Calculated properties

Calculations on the gas-phase dissociation AlH(OEt) → Al(OEt) + H with ωB97M-V//ωB97X-D3(BJ) (remark: not checked against measurements) yield a D_0 of 1.29 eV. Calculations on an O atom (neighbours Ga at 1.94 Å (which has 5 O), Zn at 2.01 Å (4 O), In at 2.12 Å (5 O), In at 2.20 Å (5 O); 3.3 Å from the defect) at interstitial H (charge -1; as H on metal; nearest metals Zn at 1.6 Å, Zn at 1.7 Å, In at 3.2 Å, In at 3.4 Å and Zn at 3.4 Å) in amorphous InGaZnO4 of low density (5.53 g/cm³) with HSE06 on r2SCAN geometries (remark: such values missed their lab check; a learned potential made the glass; usually not the lowest form at this charge) yield a C_Q (e²qQ/h) of ¹⁷O of -2.17 MHz and a η (EFG) of 0.65. With r2SCAN+rVV10, we obtain for a full inhibitor layer of diethyl sulfide (bound by Et2S → C2H5S* + C2H5*) on bare Mo(110) (1.54 nm² cell, 2.6 molecules per nm²) (remark: this method missed its lab check on layers' densities and losses) an average ΔE of reaction per molecule of -3.48 eV and a reaction energy for refilling the vacancy left by the most weakly bound molecule of -3.19 eV. With DFT-r2SCAN, we obtain for an O atom (bonded to 1 In and 3 Zn; 3.15 Å from the defect) at an O vacancy (charge 0; the missing O was bonded to 1 Ga and 3 Zn; nearest metals Ga at 1.4 Å, Zn at 1.7 Å, Zn at 2.0 Å, Zn at 2.2 Å and In at 2.9 Å) in amorphous In-Ga-Zn oxide (In:Ga:Zn = 1:1:2) (remark: such values missed their lab check; a learned potential made the glass) a C_Q (e²qQ/h) of ¹⁷O of 2.08 MHz and a η (EFG) of 0.86.